First-principles data

Q: What does GGA-PBE give for Mg3GaAlO6 (R3m) (+1% uniaxial strain along [0001])?
A: The conduction-band effective mass is 0.33 m₀.

Q: What does WC give for cubic perovskite lanthanum aluminate (uniaxially strained by +3% along [110], zero transverse strain)?
A: The conduction-band effective mass is 0.57 m₀.

Task: estimate the GGA-PBE result for LaLuF6 (P2/m).
Answer: conduction-band effective mass 0.56 m₀

Q: What does SCAN give for SrMg2P2 (P-3m1) (on the lattice of SrMg2As2)?
A: The conduction-band effective mass is 0.41 m₀.